Computed values

Crystal & Symmetry & Theory & Result \\
\hline
Zr2S3Se & C2/m & r2SCAN+D3(BJ) & formation enthalpy -1.80 eV per atom \\
HfSH2 & R3m & DFT-PBEsol & volume per atom 10.7 A^3/atom \\